Within r2SCAN+rVV10, pyrochlore Ta2Ca2O7(331) surface (remark: may be polar) is found to have a γ_surf of 1.77 J m-2.

Within r2SCAN+D4, La2PtAuBi2 (P-3m1) is found to have an enthalpy of formation of -0.99 eV/atom.